Computed values

Calculations on monoclinic In2Al2BP5 [Cm, no. 8] with B3LYP yield a calculated minimum direct band gap of 2.038 eV. Calculations on monoclinic AlSeF [C2/m, no. 12] with SCAN+rVV10 yield a calculated minimum direct band gap of 3.980 eV. Experimentally, unstrained MgTe (β, wurtzite, P63mc) has a band gap of 3.49 eV (direct). With HSE, we obtain for wurtzite MgTe [P63mc] (+1.8% shear strain between [1-100] and [11-20]) a calculated minimum direct band gap of 3.273 eV, a hole effective mass (harmonic mean over directions) of 0.468 m_e, a ΔE vs. the undeformed cell of 0.436 meV per atom and a shear component of the stress tensor of 0.233 GPa. With HISS, we obtain for C6H4BCl3N2Se [C2/m] (at 4.5 GPa) a calculated minimum direct band gap of 2.107 eV.